Crystal  Space group  Case  Functional  Integrated spin density summed over all Al sites [electrons]  Integrated spin density summed over all N sites [electrons]  Integrated spin density summed over all O sites [electrons]
α-Al2O3  R-3c  N on O's site next to a vacancy of O, charge +2, spin 1/2, about C1 symmetry  r2SCAN on HSE06 geometries  0.01  0.80  0.18